Crystal; Space group; System; Theory; Calculated band gap [eV]; expt.
PdPtZr2; Pmn2_1, No. 31; -; N12; 0.00; -
ZnTi8; I4/mmm, No. 139; (110) surface plane, 12.2 Å slab; WC; 0.00; -
CrMo8W2; C2/m, No. 12; (100) surface plane, 22.9 Å slab; r²SCAN+rVV10; 0.00; -
strontium metatantalate (SrTa2O6); P-31m, No. 162; (11-20) surface plane, 10.6 Å slab; r²SCAN+D3(BJ)-ATM; 4.70; bulk SrTa2O6 (orthorhombic, Pnma): band gap 4.4 eV
Sn2Al3CoLa3; P-62m, No. 189; (10-10) surface plane, 12.8 Å slab; HSE12s; 0.00; -
calcium chromate (CaCrO4); Imma, No. 74; -; DD-PBE0; 5.39; -
AuPtLaSi2; -; slab model of the (100) surface, about 11 Å thick, orientation given in the ordered crystal's axes, with copper in place of the outermost gold; HSE06 hybrid DFT; 0.00; -
Ir4RuY5; P4/mmm, No. 123; (110) surface plane, 4.8 Å slab; HSE06 hybrid DFT; 0.00; -